Calculated properties

Task: estimate the r2SCAN result for InGaNSb in Pmn21.
Answer: DOS within ~0.2 eV of EF 0.146 states/eV per atom

Task: estimate the HSE06 result for a (010) slab of barium thorium copper sulfide Ba2ThCu2S5 in C2/m (8.1 Å thick).
Answer: electron affinity χ 2.49 eV

Q: What does r²SCAN+rVV10 give for a (11-20) slab of intermetallic RuCo2Ag in P3m1 (7.9 Å thick) (remark: doubtful: it includes the strain energy of another functional's geometry)?
A: The E_surf is 2.08 J m⁻².

Task: estimate the PBEsol result for a (100) slab of intermetallic SrIr2In2 in P4/nmm (6.7 Å thick).
Answer: DOS within ~0.2 eV of EF 0.608 states/eV per atom